We ran LAK on AgAuK6O2 (P-6m2) and found that its electron effective mass is 0.75 m_e.
We ran PET-OMat-S (machine-learned potential) on LaP2Ru2 (Fmmm) and found that its volume is 18 Å³/atom.
We ran r²SCAN on AgAlS4Sn (I-4) (+1.6% biaxial strain in the (001) plane) and found that its static dielectric constant is 8.
We ran r2SCAN+rVV10 on Cl6LiRe (C2/m) and found that its calculated band gap is 0.0 eV.
When STeZn2 (R3m) (+2% biaxial strain in the (10-10) plane) is calculated with PET-OMAD-S+D3(BJ) (machine-learned potential), the energy relative to the unstrained cell is 6.042 meV/atom and the mean in-plane stress, positive in tension is 2.110 GPa.
We ran MACE-MPA-0 (machine-learned potential) on LaNiP2Ru (I-4m2) and found that its lowest optical phonon at the zone centre (negative if imaginary) is 63.54 cm⁻¹.
We ran MS-B86bl on Ga2Ru3Ta (P4/mmm) and found that its volume is 14 Å³/atom.
We ran RS-DDH on BiMg2Na2Sb (P4mm) and found that its calculated smallest direct gap is 1.089 eV.